[r2SCAN on r2SCAN+rVV10 geometries] clean surface of Al2O3 in the amorphous phase, intact adsorbed EtSH, coverage 0.90 × 10¹⁴ cm⁻² (remark: one small patch, and a learned potential made the glass; at best metastable, as a reacted form is lower): shift of the vacuum level by the adsorbate (relative to the adsorbate-free surface) = -0.92 eV
[r2SCAN on r2SCAN+rVV10 geometries] dried amorphous SiO2, with strained, exposed Si and 1.4 free OH per nm², intact adsorbed ZrCp(NMe2)3, coverage 0.69 per nm² (remark: one small patch, and a learned potential made the glass; the surface is metastable, as it has a lower form; partly dissociated, with a bond stretched by over 18%; at best metastable, as a reacted form is lower): shift of the vacuum level by the adsorbate (relative to the adsorbate-free surface) = -1.62 eV